{"formula": "In₃NiSr", "sg": "Fmm2", "xc": "r2SCAN+rVV10", "average volume per atom [Å³ per atom]": 24.0}
{"formula": "Ga₂AuAlBa", "sg": "Imm2", "xc": "DFT (PBEsol)", "electron-phonon resistivity at 300 K [μΩ cm]": 21.4}
{"formula": "LaY2LuO6", "sg": "P3m1", "xc": "DFT (PBEsol)", "remark": "doubtful", "electron band mass [m₀]": 1.56}
{"formula": "K₂RbCsCl₄", "sg": "P2/m", "xc": "DSH", "calculated direct band gap [eV]": 8.766}
{"formula": "ZrKCs₂OF₅", "sg": "I4mm", "xc": "evGW0@PBEsol", "calculated direct band gap [eV]": 7.826}
{"formula": "AgCu₂", "sg": "P4/nmm", "xc": "DFT (PBEsol)", "average volume per atom [Å³ per atom]": 13.7}
{"formula": "SnGeSi₄", "sg": "I4̄m2", "case": "+1.2% shear strain between [110] and [001]", "xc": "PET-OMAD-S (machine-learned potential)", "strain energy per atom [meV per atom]": 0.476, "shear stress τ [GPa]": 0.557}
{"formula": "In3B2As4Sb", "sg": "R3m", "xc": "PET-MAD-S 1.6 (machine-learned potential)", "Hill-averaged shear modulus GH [GPa]": 23.97, "Hill-averaged Young's modulus [GPa]": 63.91, "elastic stiffness constant C11 [GPa]": 83.17, "elastic stiffness constant C12 [GPa]": 39.43, "elastic stiffness constant C13 [GPa]": 51.65, "elastic stiffness constant C33 [GPa]": 152.8}
{"formula": "GaAlIn₂Se₄", "sg": "P1", "case": "-1.6% biaxial strain in the (001) plane", "xc": "r2SCAN meta-GGA", "remark": "without LO-TO splitting", "top zone-centre optical mode [cm^-1]": 389}
{"formula": "Al₂GaIn₂As₅", "sg": "I4̄m2", "case": "on the lattice of In2GaAl2P5", "xc": "evGW@r2SCAN", "calculated direct band gap [eV]": 1.837}
{"formula": "ordered Sc₀.₇₅In₀.₂₅N", "sg": "I4/mmm", "case": "+2% uniaxial strain along [001]", "xc": "r2SCAN meta-GGA", "strain energy per atom [meV per atom]": 3.819, "applied uniaxial stress (σ > 0 for tension) [GPa]": 5.282}
{"formula": "HgCdSr₄As₄", "sg": "Cm", "xc": "PET-MAD-S 1.6 (machine-learned potential)", "average volume per atom [Å³ per atom]": 28.9}
{"formula": "LaPdInGa2", "sg": "I-4m2", "xc": "DFT (PBEsol)", "elastic stiffness constant C33 [GPa]": 147.6, "elastic stiffness constant C44 [GPa]": 51.98, "polycrystalline Poisson's ratio ν (Hill average)": 0.299, "longitudinal acoustic velocity (polycrystalline average) [km/s]": 4.289, "shear sound speed (polycrystalline) [km/s]": 2.295, "Debye temperature derived from elastic moduli [K]": 279.1}
{"formula": "TaAu4", "sg": "I4/m", "xc": "AM05", "average volume per atom [Å³ per atom]": 16.8}
{"formula": "SnCoCa", "sg": "P4/nmm", "xc": "DFT (PBEsol)", "average DOS within approximately ±0.2 eV of the Fermi level [states/eV per atom]": 0.756, "electron spin polarization in an energy window around EF [%]": 19.08, "Hill-averaged shear modulus GH [GPa]": 29.50, "Hill-averaged Young's modulus [GPa]": 75.46, "elastic stiffness constant C11 [GPa]": 111.7, "elastic stiffness constant C12 [GPa]": 24.98}
{"formula": "AuBa₂", "sg": "Amm2", "xc": "PET-OMat-S (machine-learned potential)", "Hill-averaged shear modulus GH [GPa]": 8.87, "Hill-averaged Young's modulus [GPa]": 22.82, "polycrystalline Poisson's ratio ν (Hill average)": 0.287, "longitudinal acoustic velocity (polycrystalline average) [km/s]": 2.279, "shear sound speed (polycrystalline) [km/s]": 1.246, "Debye temperature derived from elastic moduli [K]": 115.7}